Simulation summary

compound	symmetry	system	functional	remark	result
tetragonal YV2Al4	#139	-	DFT-r2SCAN	-	bulk resistivity at room temperature 26.4 μΩ-cm
cubic MgHfPtZn	#216	-1.5% biaxial strain in the (001) plane	optB86b-vdW	-	calculated VBM–CBM gap 0.00 eV
orthorhombic Na3InP2	#72	-3% biaxial strain in the (001) plane, other dimensions held	WC	-	strain energy 7.052 meV atom⁻¹; average in-plane stress (σxx + σyy)/2 (tensile > 0) -1.662 GPa
monoclinic AgMgCuSe2	#13	-	DFT-PBEsol	-	harmonic average of the effective mass of holes over crystal directions 0.484 m_0
rhombohedral CdGaSbTe	#160	-	mBJ	-	average electron effective mass 0.06 m_0
trigonal Li3H2F	#164	-	DFT-r2SCAN	without LO-TO splitting	highest optical phonon frequency at Γ 1144 cm-1
CdAlGaSe3Te	P1	-	PET-OMat-S (machine-learned potential)	-	bulk modulus 30 GPa
La2YAlO6	R-3	-	DFT-r2SCAN	-	bulk modulus 161 GPa
tetragonal NaIF	#139	-	DD-RSH-CAM	-	calculated VBM–CBM gap 2.75 eV
monoclinic Cs2Al2P2S	#12	-	PET-OMat-S (machine-learned potential)	without LO-TO splitting	highest optical phonon frequency at Γ 422 cm-1
FeBe3	P4/mmm	-	rev-vdW-DF2	not the ground state	net magnetization 0.00 μB per atom
monoclinic SnMoS4	#8	-	rVV10	-	volume 21.4 Å^3/atom
CsRbPtH2	R3m	-	DFT-PBEsol	-	average electron effective mass 0.69 m_0
B2 FeSi	-	-	r2SCAN+rVV10	doubtful: the average over energy may be far from the value at the Fermi level itself, and can even change the other way	electronic DOS in a window of about ±0.4 eV centered on the Fermi energy 0.504 states/eV per atom
tetragonal CdCuOS	#129	-	DFT-PBEsol	-	volume 15.8 Å^3/atom
MgZnSn2O6	R3	-	DFT-PBEsol	-	harmonic average of the effective mass of holes over crystal directions 2.003 m_0; VRH shear modulus G 63.49 GPa; VRH-averaged elastic modulus E 167.7 GPa; C11 289.1 GPa; C12 135.7 GPa